Calculated properties

AgFeKF₆ (space group C2, monoclinic), (100) surface, film thickness 11.8 Å by optB88-vdW → magnetic moment 0.44 μ_B/atom
Co₃Ti (space group R3̄m, rhombohedral), (0001) surface, film thickness 12.3 Å by DFT-PBEsol (remark: doubtful) → magnetic moment 0.68 μ_B/atom
CoAgCu2 (space group R3m), (11-20) surface, 5.2 Å film by DFT-r2SCAN → magnetic moment 0.49 μ_B/atom
corundum-type V₂O₃ (space group R3̄c, rhombohedral), (112̄0) surface, film thickness 9.5 Å by r2SCAN+D3(BJ)-ATM → magnetic moment 0.80 μ_B/atom
L12 Fe3Ga (space group Pm-3m), (311) surface, 4.3 Å film by DFT-PBEsol → magnetic moment 1.77 μ_B/atom
Fe3As (space group P63/mmc), (0001) surface, 10.5 Å film by DFT-HSE06 → magnetic moment 2.29 μ_B/atom
Sr2CuP2O8 (space group C2/m), (001) surface, 6.3 Å film by HISS (remark: not the ground state) → magnetic moment 0.08 μ_B/atom
MnMg₂I₆ (space group P3̄1m, trigonal), atomically thin sheet, 2L by HISS → magnetic moment 0.56 μ_B/atom
Cr5Al (space group P4/mmm), (101) surface, 10.9 Å film by DFT-PBEsol (remark: doubtful) → magnetic moment 0.38 μ_B/atom
CrMnSb2O8 (space group Cmmm), (100) surface, 9.6 Å film by DFT-r2SCAN (remark: not the ground state) → magnetic moment 0.48 μ_B/atom
NiFe₂W (space group I4̄m2, tetragonal) by optB86b-vdW → magnetic moment 0.69 μ_B/atom
CeLi₃Sb₂ (space group P3̄m1, trigonal) by DFT-r2SCAN → magnetic moment 0.17 μ_B/atom
ZnEuSbF, (100) surface slab, ≈8 Å thick, Sb → As substitution at the outermost Sb sites by DFT-r2SCAN → magnetic moment 1.75 μ_B/atom
NiKCl₃ (space group C2/m, monoclinic) by DFT-HSE06 → magnetic moment 0.40 μ_B/atom
Fe2CoNi (space group R3m), (11-20) surface, 4.9 Å film by DFT-r2SCAN → magnetic moment 2.17 μ_B/atom
CrCsSe₂ (space group R3m, rhombohedral) by r2SCANh → magnetic moment 0.75 μ_B/atom
tetragonal CrB, (100) surface, film thickness 5.8 Å by DFT-PBEsol → magnetic moment 0.32 μ_B/atom
MnNi2Zn (space group I4/mmm), (100) surface, 7.5 Å film by DFT-PBEsol → magnetic moment 1.08 μ_B/atom
NiGeO3 (space group R-3), (0001) surface, 13.6 Å film by N12 → magnetic moment 0.40 μ_B/atom
CuPt₆Co₅, (010) surface slab, ~11 Å slab cut parallel to {110} of the tetragonal parent structure, with Ni occupying the outermost Co sites by DFT-PBEsol → magnetic moment 0.76 μ_B/atom
Co₅Fe₂Ge (space group Pbam, orthorhombic), (100) surface, film thickness 12.2 Å by DFT-HSE06 → magnetic moment 1.89 μ_B/atom
Cr₂NiS₄ (space group C2/m, monoclinic), (001) surface, film thickness 5.1 Å by DFT-PBEsol → magnetic moment 0.00 μ_B/atom
AlGa₂CoIr₂Ti₃ (space group Amm2, orthorhombic) by MS-PBEl → magnetic moment 0.04 μ_B/atom
Ruddlesden–Popper TiPrNaO₄ by DFT-r2SCAN → magnetic moment 0.29 μ_B/atom